DFT results

* ordered Ba₀.₇₅Sr₀.₂₅C₂ (space group #5): PBEsol CBM effective mass 0.55 m_e
* Tl₄CuAg₃S₄ (space group #121): rVV10 (remark: doubtful: the gap is so narrow that the bands may be inverted) CBM effective mass 0.15 m_e
* Sn₄HgPbS₂Te₄ (space group #8): r2SCAN CBM effective mass 0.32 m_e
* K₂TiTeO₆ (space group #225): r2SCAN CBM effective mass 0.44 m_e
* BaSrAuP (space group #216): PBEsol CBM effective mass 0.13 m_e
* Ga2BAlN3P (space group Pm): TASK CBM effective mass 0.27 m_e
* CsK3H4 (space group I4/mmm): TASK CBM effective mass 0.61 m_e
* Li₂TaNbO₆ (space group #44): PBEsol CBM effective mass 0.54 m_e